formula & system & method & remark & initial-state chemical shift of the O 1s binding energy from its mean in the defect-free film [eV] & ΔE_B(O 1s, initial state) with respect to the same site in the defect-free cell [eV] \\
\hline
amorphous InGaZnO4 of low density (5.24 g/cm³) & O atom (bonded to 2 In and 1 Ga; 2.93 Å from the defect) at interstitial H (charge +1; as a hydroxyl; nearest metals Zn at 2.5 Å, Zn at 2.5 Å, In at 2.8 Å, In at 2.8 Å and Ga at 2.9 Å) & DFT (r2SCAN) & not checked against measurements; a learned potential made the glass; includes a lasting rearrangement of the glass; without the cell's charged background, about 0.2 eV higher per unit of positive charge; with the core hole its sign may differ & 0.09 & 0.06 \\